AgCrRh$_{2}$ (space group P4/mmm, no. 123) | r2SCAN meta-GGA | mean distance to the nearest neighbour 2.579 Å | mean distance from the Ag site to its 14 nearest neighbours 2.973 Å
Ga$_{7}$N$_{2}$P$_{2}$Sb$_{3}$ (space group R3m, no. 160), on the lattice of In7N2P2Sb3 | r2SCAN meta-GGA | mean distance to the nearest neighbour 2.331 Å | mean distance from the Ga site to its first shell of neighbours 2.503 Å
Fe$_{5}$Ir (space group Amm2, no. 38), +0.75% shear strain between [100] and [001] | DFT (PBEsol) (remark: doubtful) | mean distance to the nearest neighbour 2.424 Å | shortest distance from Fe to its first shell of neighbours 2.399 Å | longest distance from Fe to its first shell of neighbours 2.618 Å
NiAs-type barium monoxide, -2.4% biaxial strain in the (11-20) plane, other dimensions held | HSE06 hybrid DFT | mean distance to the nearest neighbour 2.672 Å | shortest distance from Ba to its first shell of neighbours 2.672 Å | longest distance from Ba to its first shell of neighbours 2.700 Å
Sc$_{4}$SSe$_{5}$ (space group C2/m, no. 12), +2.4% uniaxial strain along [100], other dimensions held | r2SCAN meta-GGA | mean distance to the nearest neighbour 2.649 Å | shortest distance from Sc to its first shell of neighbours 2.586 Å | longest distance from Sc to its first shell of neighbours 2.868 Å
Y3Li4Ge4 (space group Immm), on the lattice of Y3Cu4Ge4 | r2SCAN meta-GGA | mean distance to the nearest neighbour 2.634 Å | mean distance from the Li site to its 5 nearest neighbours 2.532 Å
PrAuO$_{3}$ (space group R$\bar{3}$c, no. 167), on the lattice of PrCuO3 | DFT (PBEsol) | mean distance to the nearest neighbour 2.027 Å | mean distance from the Au site to its 6 nearest neighbours 1.999 Å
ilmenite-type calcium tin oxide, +1.5% shear strain between [0001] and [1-100] | HSE06 hybrid DFT | mean distance to the nearest neighbour 2.098 Å | shortest distance from Ca to its first shell of neighbours 2.285 Å | longest distance from Ca to its first shell of neighbours 2.495 Å
Ga$_{2}$Al$_{6}$N$_{4}$Sb$_{3}$As (space group Cm, no. 8), +4.5% uniaxial strain along [010], other dimensions held | r2SCAN meta-GGA | mean distance to the nearest neighbour 2.171 Å | shortest distance from Sb to its first shell of neighbours 2.694 Å | longest distance from Sb to its first shell of neighbours 3.048 Å
Ru$_{3}$Pt$_{5}$ (space group Cmmm, no. 65), on the lattice of Ru3Ni5 | r2SCAN meta-GGA | mean distance to the nearest neighbour 2.529 Å | mean distance from the Pt site to its 12 nearest neighbours 2.550 Å
Mg$_{2}$Cd$_{3}$S$_{4}$Se (space group I$\bar{4}$m2, no. 119), on the lattice of Mg2Zn3S4Se | DFT (PBEsol) | mean distance to the nearest neighbour 2.375 Å | mean distance from the Cd site to its 4 nearest neighbours 2.410 Å
Pu$_{2}$Rh$_{2}$In (space group P4/mbm, no. 127), +4.5% shear strain between [110] and [001] | DFT (PBEsol) | mean distance to the nearest neighbour 2.762 Å | shortest distance from Pu to its first shell of neighbours 2.709 Å | longest distance from Pu to its first shell of neighbours 2.981 Å
TiSiGe (space group P2/c, no. 13), -4.5% biaxial strain in the (010) plane, other dimensions held | r2SCAN meta-GGA | mean distance to the nearest neighbour 2.510 Å | shortest distance from Ti to its first shell of neighbours 2.515 Å | longest distance from Ti to its first shell of neighbours 3.179 Å
Cr3BP (space group Cmcm), on the lattice of Cr3CP | DFT (PBEsol) | mean distance to the nearest neighbour 2.027 Å | mean distance from the B site to its 6 nearest neighbours 1.982 Å
tetragonal copper cadmium germanium selenide, -4.5% biaxial strain in the (100) plane, other dimensions held | HSE06 hybrid DFT | mean distance to the nearest neighbour 2.372 Å | shortest distance from Cd to its first shell of neighbours 2.598 Å | longest distance from Cd to its first shell of neighbours 2.598 Å
TiPt$_{2}$S$_{3}$Se$_{3}$ (space group P3m1, no. 156), on the lattice of HfPt2S3Se3 | r2SCAN+D3(BJ) | mean distance to the nearest neighbour 2.474 Å | mean distance from the Ti site to its 6 nearest neighbours 2.571 Å